Simulation summary

With GGA-PBEsol, we obtain for substitutional S on the Al site at the Σ5 (210)[001] symmetric tilt grain boundary in L1₂-ordered Al₃Sc (solute coverage of one atom per 1.12 nm²) (remark: not checked against measurements) an impurity segregation energy at the most favourable site with respect to a substitutional lattice site in bulk Al₃Sc (negative = exothermic) of -1.22 eV.
With RPBE, we obtain for Al-site S at the coincidence interface of Al₃Sc(111) on O-terminated α-quartz SiO₂(0001) (one impurity atom per 0.87 nm², near-coincidence match of 3:4 surface cells, in-plane rotation 30°, misfit accommodated by straining SiO₂ 1.7% and 1.7%) (remark: not checked against measurements; an idealized interface, with no sites tried inside the SiO2; the partner has distorted; a lower structure may exist) an impurity segregation energy at the most favourable site with respect to a substitutional lattice site in bulk Al₃Sc (negative = exothermic) of -2.75 eV.